DFT results

trigonal Y2In2SeS3 (P3m1, No. 156) by HSE06 hybrid DFT => calculated Eg^dir 2.41 eV, calculated band gap including spin-orbit coupling 1.31 eV
Sc2RuPt (P4/mmm) by r2SCAN meta-GGA => reflectivity (450 nm) 39 %, reflectivity (550 nm) 49 %, reflectivity (633 nm) 60 %, reflectivity (650 nm) 61 %
triclinic Cu2U3O8(CO3)2(OH)2·4H2O (P-1, No. 2) by HSE06 hybrid DFT => calculated energy band gap 3.88 eV
orthorhombic SrYNi10 (Pmmm, No. 47) by r2SCAN meta-GGA => ρλ along the worst axis 14.9 ×10⁻¹⁶ Ω m², charge-current spin polarization Pj 15 %
monoclinic Sc4FeBi (C2/c, No. 15) by r2SCAN meta-GGA => absolute value of the spin moment μS at the Sc site (SOC included) 0.34 μ_B, absolute value of the spin moment μS at the Fe site (SOC included) 1.92 μ_B, net spin magnetisation including spin-orbit coupling 0.84 μB per formula unit
rhombohedral Mg2SbN (R-3m, No. 166) by r2SCAN meta-GGA (remark: metallic, and in good metals electrons carry most of the heat) => Pugh's ratio B/G 1.93, longitudinal acoustic velocity 5.44 km/s, vt 3.01 km/s, average elastic wave velocity vm 3.35 km/s, θ_Debye 391 K, κph,min 0.98 W m⁻¹ K⁻¹
tetragonal BaAuInGe2 (I4mm, No. 107) by r2SCAN meta-GGA => interband part of Im ε(ω) at a photon energy of 3 eV 13, interband part of Im ε(ω) at a photon energy of 5 eV 6.6
eta-Ti4Ni2N by r2SCAN meta-GGA => volume-normalized absorption cross section of a small nanosphere in water (400–700 nm) 9.5 μm²/μm³, volume-normalized absorption cross section of a small nanosphere in water (700–1350 nm) 5.4 μm²/μm³
cubic MgRhPtAl (F-43m, No. 216) by r2SCAN meta-GGA => unscreened Drude plasma energy 5.52 eV, lowest plasmon energy 18.58 eV, plasmonic figure of merit −ε′/ε″ at 633 nm 0.23, solar absorptivity of the opaque material 41 %, visible transmittance T_vis at a film thickness of 10 nm 33 %, avg. Im ε_inter for λ from 800 to 2500 nm 24
CaSn4 (Cmcm) by r2SCAN meta-GGA => mean net atomic charge of Ca from Bader analysis 1.37 e, mean net atomic charge of Sn from Bader analysis -0.34 e
Ti5B2Bi (I4/mcm) by r2SCAN meta-GGA => N(EF) with SOC 0.88 per eV per atom
Nd2Be2SiO7 (P-421m) by r2SCAN meta-GGA => 5d orbital population per Nd atom (occupied states) 1.2, mean energy of the filled neodymium 5d states measured from the valence band edge -2.26 eV, 3p orbital population per Si atom (occupied states) 0.9, mean energy of the filled silicon 3p states measured from the valence band edge -4.38 eV, 2p orbital population per O atom (occupied states) 5.0, mean energy of the filled oxygen 2p states measured from the valence band edge -2.18 eV
cubic cesium hexafluoroplatinate(IV) (Cs2PtF6) (Fm-3m, No. 225) by r2SCAN meta-GGA => mean Bader basin volume V_Bader of Cs 34.8 Å^3, mean Bader basin volume V_Bader of Pt 11.9 Å^3, mean Bader basin volume V_Bader of F 15.8 Å^3
monoclinic CuAu4Ge (C2/m, No. 12) by r2SCAN meta-GGA => ρλ along the worst axis 23.3 ×10⁻¹⁶ Ω m²
orthorhombic Mn3Ir4Al (Pmmm, No. 47) by r2SCAN meta-GGA => aluminum electric field gradient (Vzz) -0.79 ×10²¹ V/m², asymmetry parameter of the electric field gradient at Al 0.02, absolute value of the nuclear quadrupole coupling constant of aluminum 2.79 MHz, Al NQR frequency ν_NQR (highest line) 0.838 MHz
cubic TiNiZnAl (F-43m, No. 216) by r2SCAN meta-GGA => G 61.5 GPa, Young's modulus (Y) 162 GPa, transverse contraction ratio 0.32, volumetric mass density 6.14 g cm⁻³, modulus of hydrostatic compression 150 GPa, Ranganathan–Ostoja-Starzewski anisotropy index 2.2